DFT results

HSE run on Br12CrCs4Ge in R-3m finished: DOS within ~0.4 eV of E_F = 0.514 states/eV per atom, spin polarization ratio near the Fermi energy = 39.31 %, maximum local spin moment = 2.850 μB
r²SCAN run on Nb3Mn5Co3Al in P3m1 finished: DOS within ~0.4 eV of E_F = 1.137 states/eV per atom, Hill-averaged shear modulus G_H = 92.43 GPa, E_VRH = 247.1 GPa, elastic modulus C11 = 391.0 GPa, elastic modulus C12 = 185.5 GPa, elastic modulus C13 = 182.6 GPa
GGA-PBEsol run on Ge4NbNi4W3 in Pm, (001) biaxial strain, ε = +1.5% finished: DOS within ~0.4 eV of E_F = 0.482 states/eV per atom, strain-induced change in total energy = 6.153 meV per atom, average in-plane normal stress (+ tensile, − compressive) = 4.886 GPa
PBEsol+SOC run on NbMoO5 in P4/nmm finished: DOS within ~0.4 eV of E_F = 0.310 states/eV per atom
HSE run on AgCo7Ta4 in R-3m, uniaxial strain ε = -1% along [1-100] finished: DOS within ~0.4 eV of E_F = 0.525 states/eV per atom, spin polarization ratio near the Fermi energy = 12.25 %, maximum local spin moment = 2.102 μB
SG4 run on Al8NiPd7 in Cm finished: DOS within ~0.4 eV of E_F = 0.423 states/eV per atom
MS-PBEl run on Au2NiPd3 in P4/mmm, AFM, alternating (110) planes finished: DOS within ~0.4 eV of E_F = 0.800 states/eV per atom, maximum local spin moment = 1.031 μB
GGA-PBEsol run on GeMo4Si in Pmc2_1 finished: DOS within ~0.4 eV of E_F = 0.809 states/eV per atom, Hill-averaged shear modulus G_H = 59.23 GPa, E_VRH = 163.5 GPa, Poisson's ratio from the Hill-averaged bulk and shear moduli = 0.381, longitudinal wave velocity of the polycrystalline aggregate = 5.800 km s⁻¹, transverse elastic wave velocity in the polycrystal = 2.546 km s⁻¹
GGA-PBEsol run on Co9HfZr2 in R-3m, ε_biax = +2% in the (0001) plane, all other strains zero finished: DOS within ~0.4 eV of E_F = 1.593 states/eV per atom, strain-induced change in total energy = 16.31 meV per atom, average in-plane normal stress (+ tensile, − compressive) = 9.770 GPa
rev-vdW-DF2 run on Pt2S3Se5Zr2 in Pm finished: DOS within ~0.4 eV of E_F = 0.146 states/eV per atom
GGA-PBEsol run on HfMo3Ti2N6 in P3m1 finished: DOS within ~0.4 eV of E_F = 0.410 states/eV per atom
GGA-PBEsol run on Mg2Pd3Pt9Sc2 in Fmm2 finished: DOS within ~0.4 eV of E_F = 0.759 states/eV per atom, relative energy E_rel (reference: I4/mmm ordering) = 0.980 meV per atom
r²SCAN run on Nb3Pt8V in Immm finished: DOS within ~0.4 eV of E_F = 0.483 states/eV per atom
GGA-PBEsol run on InNi3 in Pm-3m, AFM, alternating (111) planes finished: DOS within ~0.4 eV of E_F = 1.305 states/eV per atom, maximum local spin moment = 0.000 μB, energy with respect to the ferromagnetically initialized state = 5.89 meV per Ni atom
rVV10 run on SSe3TaW in P-3m1 finished: DOS within ~0.4 eV of E_F = 0.347 states/eV per atom, Hill-averaged shear modulus G_H = 27.18 GPa, E_VRH = 69.29 GPa, elastic modulus C11 = 165.2 GPa, elastic modulus C12 = 50.45 GPa, elastic modulus C13 = 11.65 GPa
GGA-PBEsol run on Al6CoCuPt4 in I4/mmm, (001) biaxial strain, ε = +1% finished: DOS within ~0.4 eV of E_F = 0.361 states/eV per atom, strain-induced change in total energy = 1.122 meV per atom, average in-plane normal stress (+ tensile, − compressive) = 1.417 GPa
GGA-PBEsol run on LaMnIrP2 in F222 finished: DOS within ~0.4 eV of E_F = 0.626 states/eV per atom
EV93 run on Mn2NbW in P4/mmm, ordering with P4/mmm symmetry, 67% of pairs unlike finished: DOS within ~0.4 eV of E_F = 1.074 states/eV per atom
HSE run on NiPtW2 in Cmcm finished: DOS within ~0.4 eV of E_F = 0.578 states/eV per atom
r²SCAN run on L12 CrPd3 in Pm-3m, +1.6% biaxial strain in the (001) plane, other dimensions held finished: DOS within ~0.4 eV of E_F = 1.132 states/eV per atom, maximum local spin moment = 3.631 μB, strain-induced change in total energy = 8.037 meV per atom, average in-plane normal stress (+ tensile, − compressive) = 5.137 GPa
SG4 run on Nb2SSe9Sn3 in P3m1, (0001) biaxial strain, ε = +3% finished: DOS within ~0.4 eV of E_F = 0.352 states/eV per atom
HSE12s+SOC run on Bi2SbSc6Te3 in C2/m, (001) biaxial strain, ε = -1.5% finished: DOS within ~0.4 eV of E_F = 0.453 states/eV per atom
GGA-PBEsol run on CSi5 in Fmmm finished: DOS within ~0.4 eV of E_F = 0.164 states/eV per atom
rVV10 run on TaCoS5 in Cmcm finished: DOS within ~0.4 eV of E_F = 0.769 states/eV per atom, Hill-averaged shear modulus G_H = 17.60 GPa, E_VRH = 47.18 GPa, Poisson's ratio from the Hill-averaged bulk and shear moduli = 0.340